Computed values

Ir4Cd [R-3m], (10-11) surface, 9.5 Å film; r2SCAN meta-GGA; average nearest-neighbor distance ⟨dNN⟩: 2.651 Å; slab thickness between the outermost nuclei: 8.671 Å; minimum interatomic distance: 2.590 Å
In2AuSb3 [Imm2], (010) surface, 20.9 Å film; DFT (PBEsol); average nearest-neighbor distance ⟨dNN⟩: 2.715 Å; slab thickness between the outermost nuclei: 19.21 Å; minimum interatomic distance: 2.630 Å
TaC, (001) thin film, ~11 Å thick, outermost Ta replaced by Nb; DFT (PBE); average nearest-neighbor distance ⟨dNN⟩: 2.189 Å; z_max − z_min of the atomic positions: 9.054 Å; dNN between a substituted site and the rest of the film: 2.113 Å
CoPtSi2(010) surface [Pmc2_1], slab thickness = 5.9 Å; r2SCAN meta-GGA; average nearest-neighbor distance ⟨dNN⟩: 2.262 Å; slab thickness between the outermost nuclei: 4.639 Å; minimum interatomic distance: 2.229 Å
Nb2CN(11-20) surface [P3m1], slab thickness = 8.2 Å; DFT (PBE); average nearest-neighbor distance ⟨dNN⟩: 2.014 Å; slab thickness between the outermost nuclei: 6.706 Å; minimum interatomic distance: 1.970 Å
MgNb2O6(100) surface [P-42_1m], slab thickness = 4.8 Å; DFT (PBE); average nearest-neighbor distance ⟨dNN⟩: 1.858 Å; slab thickness between the outermost nuclei: 4.848 Å; minimum interatomic distance: 1.787 Å
monoclinic Ga2O3(100) surface, slab thickness = 17.9 Å; DFT (PBEsol); average nearest-neighbor distance ⟨dNN⟩: 1.867 Å; slab thickness between the outermost nuclei: 16.03 Å; minimum interatomic distance: 1.829 Å
beta-Ge3N4(0001) surface [P6_3/m], slab thickness = 7.7 Å; DFT (PBEsol); average nearest-neighbor distance ⟨dNN⟩: 1.796 Å; slab thickness between the outermost nuclei: 6.845 Å; minimum interatomic distance: 1.725 Å
Mg4S2SeTe [P3m1], (11-20) surface, 8.4 Å film; DFT (PBEsol); average nearest-neighbor distance ⟨dNN⟩: 2.455 Å; slab thickness between the outermost nuclei: 7.469 Å; minimum interatomic distance: 2.358 Å
alpha-PtO2 [P-3m1], atomically thin sheet, 2L; r2SCAN+D3(BJ); average nearest-neighbor distance ⟨dNN⟩: 2.034 Å; z_max − z_min of the atomic positions: 6.022 Å; avg. interlayer spacing: 4.138 Å
GeSiO4(001) surface [P2_1/c], slab thickness = 4.7 Å; DFT (PBE); average nearest-neighbor distance ⟨dNN⟩: 1.662 Å; slab thickness between the outermost nuclei: 4.029 Å; minimum interatomic distance: 1.620 Å
low quartz (SiO2), (0001) face, slab thickness = 16.4 Å; DFT (PBEsol); average nearest-neighbor distance ⟨dNN⟩: 1.605 Å; slab thickness between the outermost nuclei: 15.45 Å; minimum interatomic distance: 1.520 Å
Ta2NbP3, (10-10) thin film, t_film ≈ 10 Å, surface ∥ parent {11-20}_hex, Mo replacing the outermost Ta; DFT (PBEsol); average nearest-neighbor distance ⟨dNN⟩: 2.452 Å; z_max − z_min of the atomic positions: 8.174 Å; dNN between a substituted site and the rest of the film: 2.370 Å
scheelite-type ThGeO4(001) surface, slab thickness = 14.3 Å; r2SCAN meta-GGA; average nearest-neighbor distance ⟨dNN⟩: 1.865 Å; slab thickness between the outermost nuclei: 13.24 Å; minimum interatomic distance: 1.752 Å
YAl2Si2(11-20) surface [P-3m1], slab thickness = 8.4 Å; DFT (PBEsol); average nearest-neighbor distance ⟨dNN⟩: 2.563 Å; slab thickness between the outermost nuclei: 6.589 Å; minimum interatomic distance: 2.482 Å
anhydrite (CaSO4) [Cmcm], (001) surface, 3.5 Å film; r2SCAN meta-GGA; average nearest-neighbor distance ⟨dNN⟩: 1.633 Å; slab thickness between the outermost nuclei: 2.379 Å; minimum interatomic distance: 1.469 Å